First-principles data

reaction IrHF2(g) → IrHF(g) + F(g) | CCSD(T)//ωB97X-D3(BJ) (remark: not checked against measurements; a ground state's spin is unsure) | energy required to break the bond at T = 0 K: 4.76 eV
the gas-phase dissociative electron attachment e⁻ + Cu(OMe)2 → Cu(OMe)⁻ + OCH3 | PBE0-D3(BJ)//ωB97X-D3(BJ) (remark: not checked against measurements; the double hybrid and the other functionals disagree) | 0 K thermochemical limit for the reaction: 1.50 eV
amorphous mixed oxide of indium, gallium and zinc in the atomic proportions 1:4:1, O atom (bonded to 1 In, 2 Ga and 1 Zn at 1.94 to 2.28 Å), defect-free, melt-quenched sample 2 | r²SCAN with semicore states (remark: such values missed their lab check; a learned potential made the glass) | nuclear quadrupole coupling constant C_Q of ¹⁷O: 2.18 MHz
3C-SiC, Sc_C defect, q = +3, Sc relaxed off-site to a vacancy–interstitial-like geometry, no electron–phonon scattering, defect density 1e20 cm⁻³ | HSE06 (partly with r²SCAN force constants) + T-matrix and Boltzmann transport (remark: the same calculation in r2SCAN missed its lab check on dopants that give free carriers; the defect's scattering is probably a little low; from a small supercell, whose images affect the defect strongly; rough, as an atom is too loosely held to be harmonic) | κ_L reduction at 300 K: 74 % | defect contribution to the thermal resistivity at 300 K: 5.3 m K/kW
gaseous NbS2⁻, triplet, anion of: niobium disulfide | PBE0-D3(BJ)//ωB97X-D3(BJ) (remark: the singlet is spin-contaminated, so the true gap is probably about twice this) | triplet-to-singlet electronic energy change: 0.17 eV
GaEt3 adsorbed on bare Pt(111), coverage 0.94 × 10¹⁴ cm⁻², molecular state | rev-vdW-DF2 (remark: at best metastable, as a reacted form is lower in r2SCAN+rVV10) | shortest bond length between an Ga atom of the adsorbate and an Pt atom of the surface: 2.76 angstrom
near-interfacial V_O in an amorphous HfO2/SiO2 bilayer, both layers amorphous, 5.5 Å into the amorphous HfO2 from interface 1, total charge 0, reaction: the O vacancy + H2 → 2 H on its cations | RPBE (remark: one path at one site in one model; not checked against measurements) | energy of the reaction-path starting point relative to the neutral site and H2 at infinite separation: 0.77 eV | relative energy of the transition state (zero: separated neutral site and H2 gas molecule): 0.82 eV | formation energy of the final state from the neutral site and gas-phase H2: -1.27 eV
α-GaN, Cr_Ga defect, charge state +1, 2 unpaired electrons, free-carrier scattering neglected, defect concentration 1 × 10²⁰ cm⁻³, directionally averaged | HSE06 (partly with r²SCAN force constants) + T-matrix and Boltzmann transport (remark: the same calculation in r2SCAN missed its lab check on dopants that give free carriers; the defect's scattering is probably a little low; leaves out scattering by the defect's spin or reorientation; the change in the bonds probably reaches beyond the atoms calculated; from a small supercell, whose images affect the defect strongly) | lattice thermal conductivity κ_L at 200 K: 314 W/mK | lattice thermal conductivity κ_L at 400 K: 138 W/mK | lattice thermal conductivity κ_L at 600 K: 90.0 W/mK
SiBrCl2(ads) → SiBrCl(ads) + Cl(ads) on Si-terminated C54-phase TiSi2(111) | rev-vdW-DF2 (remark: not checked against measurements) | ΔE_rxn (species adsorbed separately): 0.08 eV
an adlayer of OH on Si-terminated CoSi2(111), 1.12 nm² cell | RPBE//rev-vdW-DF2 (remark: not checked against measurements; the surface itself rearranges; lies above a mixture of thinner and denser layers in rev-vdW-DF2; may be far too high, as forms that rebuild the surface were set aside) | mean formation energy per adsorbate at 16.1 per nm², against H2O(g) and H2(g): -0.34 eV
amorphous oxide of In and Ga in the atomic ratio 1:5, O atom (bonded to 3 Ga; 3.97 Å from the defect) at interstitial H (charge +1; as a hydroxyl; nearest metals Ga at 2.5 Å, Ga at 2.5 Å, Ga at 2.7 Å, Ga at 2.8 Å and Ga at 3.1 Å) | LAK on r²SCAN geometries (remark: such values missed their lab check; a learned potential made the glass) | nuclear quadrupole coupling constant C_Q of ¹⁷O: 4.91 MHz
CaSi (Cmcm), stoichiometric composition | PBEsol + transition-state theory with r²SCAN vibrations (remark: the same calculation in r2SCAN missed its lab check on diffusion in compounds; a lower path may exist) | E_a of the formula-unit net-transport diffusivity (not tracer) at 300 °C, ∥ a: 2.81 eV | log10[D_f.u. (cm² s⁻¹)] for net mass transport, not tracer diffusion, at 100 °C, ∥ a: -38.5 | log10[D_f.u. (cm² s⁻¹)] for net mass transport, not tracer diffusion, at 300 °C, ∥ a: -25.3 | log10[D_f.u. (cm² s⁻¹)] for net mass transport, not tracer diffusion, at 400 °C, ∥ a: -21.6